Calculated properties

| compound | system | functional | remark | min. nonbonded d(Si···O), Si in adsorbate, O in surface [angstrom] |
|---|---|---|---|---|
| SiH3(NMe2) adsorbed on α-cristobalite SiO2(101) with 4.9 OCH3 per nm² | intact molecule, surface coverage 0.61 nm^-2 | r²SCAN+rVV10 | at best metastable, as a reacted form is lower in r2SCAN+rVV10 | 3.05 |